Calculated properties

## 1L-WSe₂/V (110)
r2SCAN+rVV10 with HSE06 band edges results
remark: this method failed a lab check: a barrier's change between two contacts, against spectra
electron barrier: 0.827 eV
hole barrier: 0.922 eV